Calculated properties

- KBa2SbO5 (space group Immm): DFT (PBEsol) average electron effective mass 0.47 m₀
- Sr3SSe2 (space group Immm): DFT (LDA) (remark: doubtful) average electron effective mass 0.37 m₀
- HgMg3Se3Te (space group P3m1): hybrid DFT (HSE06) average electron effective mass 0.15 m₀
- CsK3H4S4 (space group R3m): DFT (r2SCAN) average electron effective mass 0.40 m₀
- Cu6AsN (space group Fm-3m): DFT (r2SCAN) average electron effective mass 0.27 m₀
- Lu3AlC2F4 (space group Cm): optB88-vdW average electron effective mass 0.69 m₀
- RbKNb2O6 (space group I4mm): r²SCAN+rVV10 (remark: doubtful) average electron effective mass 0.44 m₀
- Be2MgCdSe4 (space group I-4): r²SCAN+rVV10+SOC average electron effective mass 0.22 m₀
- In3Al2GaSb6 (space group P31m): DFT (r2SCAN) average electron effective mass 0.06 m₀
- Cd2Mg3STe4 (space group R3m): DFT (r2SCAN) average electron effective mass 0.24 m₀
- Ca2AlSbO6 (space group C2/m): DFT (r2SCAN) average electron effective mass 0.48 m₀
- PNO2Br6 (space group C2/m): rVV10 (remark: doubtful) average electron effective mass 6.79 m₀
- InGaAl4Te6 (space group Cm): HSE06+D3(BJ) average electron effective mass 0.33 m₀
- YBO2Se (space group Cmc21): LMBJ average electron effective mass 3.04 m₀
- HfSn3S6Se2 (space group C2/m): DFT (PBEsol) (remark: doubtful: the gap is so narrow that the bands may be inverted) average electron effective mass 0.40 m₀
- KRbTe (space group F-43m): DFT (r2SCAN) average electron effective mass 0.32 m₀
- Li2GeS3 (space group Cc): HLE16 average electron effective mass 2.10 m₀
- PbCdSTe (space group R3m): hybrid DFT (HSE06) average electron effective mass 0.18 m₀
- Al2Si2O7 (space group C2/m): TM average electron effective mass 0.41 m₀
- In2AlGaSe4 (space group P1): PBEsol+D3(BJ) (remark: doubtful) average electron effective mass 0.27 m₀
- PbZnSeTe (space group R3m): DFT (r2SCAN) average electron effective mass 0.53 m₀
- KGaGeBrCl5 (space group P1): DFT (PBEsol) average electron effective mass 0.92 m₀
- LiIrTe2 (space group P6_3/mmc): vdW-DF3-opt2 (remark: doubtful: the gap is so narrow that the bands may be inverted) average electron effective mass 0.47 m₀
- Mg4S2SeTe (space group I-42m): TASK average electron effective mass 0.36 m₀